First-principles data

| Crystal | Symmetry | System | experiment | Method | Remark | Result |
|---|---|---|---|---|---|---|
| AuIn2Ni3 | P-6m2 | V_In^0 (9-fold site), 36-atom simulation cell | - | TM | - | mean density of states in a window of roughly ±0.4 eV centred on E_F 0.905 states/eV per atom |
| Ge2Rh4Y | P4_2/mnm | - | - | DFT (r2SCAN) | - | mean density of states in a window of roughly ±0.4 eV centred on E_F 0.631 states/eV per atom |
| Ga3RuTb | Pm-3m | - | - | DFT (PBEsol) | - | mean density of states in a window of roughly ±0.4 eV centred on E_F 1.225 states/eV per atom; spin polarization P close to the Fermi level -68.00 %; largest atomic spin magnetic moment 5.904 Bohr magnetons |
| PdSe3Sn | - | two-dimensional crystal | - | TM | doubtful: the average over energy may be far from the value at the Fermi level itself, and can even change the other way | mean density of states in a window of roughly ±0.4 eV centred on E_F 0.447 states/eV per atom |
| Co4Cu3Ni3 | P3m1 | - | - | WC | - | mean density of states in a window of roughly ±0.4 eV centred on E_F 0.980 states/eV per atom; spin polarization P close to the Fermi level -59.14 %; largest atomic spin magnetic moment 1.662 Bohr magnetons |
| CaCuO2 | Cmcm | P substituting for O (3-fold site), 1 in 16 | - | hybrid DFT (HSE06) | - | mean density of states in a window of roughly ±0.4 eV centred on E_F 0.132 states/eV per atom |
| Ta2CuAl5 | P4/mmm | - | - | DFT (r2SCAN) | - | mean density of states in a window of roughly ±0.4 eV centred on E_F 0.496 states/eV per atom |
| spinel Cr2CuSe4 | - | - | ordered moment = 2.3179 μB (spinel, for Cr, 298 K, B site) | DFT-LDA | - | mean density of states in a window of roughly ±0.4 eV centred on E_F 0.400 states/eV per atom; spin polarization P close to the Fermi level 61.95 %; largest atomic spin magnetic moment 2.653 Bohr magnetons |